First-principles data

Q: What does r²SCAN give for Tb₃Al₂ [P4₂/mnm, No. 136]?
A: The ΔHf is -0.39 eV/atom.